| Crystal | Space group | Case | Functional | Result |
|---|---|---|---|---|
| chalcopyrite CuAlSe2 | - | - | HSE06+D3 | net spin moment 0.0 μ_B/atom |
| InGeTe3 | P-31m, No. 162 | - | strained cells' levels (r2SCAN, without spin-orbit coupling) | deformation potential Ξ of the conduction band 2.4 eV |
| TaW3 | Immm | (001) surface | r2SCAN+rVV10 | surface energy 3.7 J m-2 |
| Cu2SnSeS2 | Cmc21, No. 36 | - | HSE06 | calculated band gap Eg 0.8 eV |
| Sc2(TeO3)3 | P21/c | - | r2SCAN | net spin moment 0.0 μ_B/atom |
| NaNb3O8 | Pmmn, No. 59 | - | r2SCAN | net spin moment 0.0 μ_B/atom |
| Sc2InO | P63/mmc | (10-12) surface | r2SCAN | workfunction 3.2 eV |
| ordered AgInTe0.5S1.5 | C2, No. 5 | - | HSE06 | Nv*K* for holes (HSE06) 0.9; smallest eigenvalue of the HSE06 hole effective mass tensor 0.52 m0; largest eigenvalue of the HSE06 hole effective mass tensor 1.02 m0; minimum vertical separation between the two highest valence bands near the VBM (HSE06) 0.08 eV; assured hole Fermi surface complexity factor (HSE06) 0.9; assured hole density-of-states effective mass (HSE06) 0.68 m0 |
| NiSO4 | Pnma, No. 62 | temperature: 300 | Boltzmann equation in the hybrid HSE06 | average fractional linewidth Γ/ω at T = 300 K from the HSE06 phonon BTE 4.28 %; relative coherence contribution to the lattice thermal conductivity at 300 K (BTE, HSE06) 18.85 % |
| Li2Ti4O9 | C2/m, No. 12 | - | HSE06 | formation enthalpy -3.0 eV/atom |
| (010) Ti2BC surface | Cmcm, No. 63 | - | r2SCAN | surface energy 2.3 J m-2 |
| NiPdTe | P4/nmm, No. 129 | - | r2SCAN+rVV10 | net spin moment 0.0 μ_B/atom |